- Hg4SiGe3S4 (Cm): DFT-PBEsol (remark: doubtful) volume 22 Å³ per atom
- Pd<sub>3</sub>TiZn<sub>2</sub> (No. 123): DFT-PBEsol volume 14 Å³ per atom
- Nb<sub>8</sub>Rh (No. 139): r²SCAN+rVV10 volume 17 Å³ per atom
- BaCd<sub>2</sub>GeLi<sub>2</sub>Si (No. 12): PET-OMat-S (machine-learned potential) volume 23 Å³ per atom
- CaSSeSn (No. 119): PBEsol+D3(BJ) volume 24 Å³ per atom
- In<sub>2</sub>Rh<sub>2</sub>Zn (No. 127): DFT (r2SCAN) volume 17 Å³ per atom
- AlFH<sub>5</sub>Lu (No. 107): DFT-PBEsol volume 14 Å³ per atom
- C<sub>2</sub>MoTi (No. 166): DFT (r2SCAN) volume 10 Å³ per atom